We ran r²SCAN, against HSE06's band edges on the H interstitial (H_i) in Sr3MoO6 in No. 148 and found that its defect's donor level, below the conduction-band bottom is 1.06 eV and its formation energy of interstitial H⁺ at the valence-band top, from H2 gas is -2.36 eV.
We ran r²SCAN on the (012) surface plane of Sc2ZrMoN4 in No. 59 and found that its surface energy is 2.4 J/m².
We ran r²SCAN on Na5TlCo2Hf2V6O24 in No. 5 (remark: the magnetic order is undecided) and found that its magnetic moment is 0.1 μB per atom.
When Rb2AcF5 in No. 63 is calculated with r²SCAN, the density is 4.89 g/cm³, the energy above competing phases is 96 meV/atom and the cohesive energy is 4.83 eV/atom.
When Li3Ag5Cd8In8S24 in No. 3 is calculated with r²SCAN, the density is 4.45 g/cm³, the energy above competing phases is 20 meV/atom and the cohesive energy is 3.23 eV/atom.
When Th2Ru2In in Cmmm is calculated with GGA-PBEsol, the bulk modulus is 103 GPa.
We ran r²SCAN on the (301) surface of Pt6Cu3H in Pmmn and found that its surface energy is 1.3 J/m².
We ran r²SCAN on Ti10O19 in No. 12 and found that its mean surface energy of the equilibrium shape is 0.76 J/m², its share of the equilibrium shape on its main form of face is 36 %, its flatness of the equilibrium shape is 1.12, its elongation of the equilibrium shape is 1.09, its sphericity of the equilibrium shape is 0.85 and its formation energy of a 5 nm particle is -3.214 eV per atom.
We ran G0W0 with the Wannier-Mott model (from r²SCAN) on LiSi2P3 in No. 36 (remark: estimated for the indirect exciton, with the direct one at 2.52 eV, and with the binding by the Wannier-Mott model) and found that its calculated optical gap by G0W0 and the Bethe-Salpeter equation is 2.36 eV.
When NiCu5SnGe in No. 6 is calculated with HSE06, the formation energy is -0.1 eV per atom.
We ran GGA-PBEsol on C49 HfSi2 in No. 63 and found that its magnetic moment is 0.0 μB per atom.
We ran r²SCAN on TlAlS2 in No. 140 and found that its magnetic moment is 0.0 μB per atom.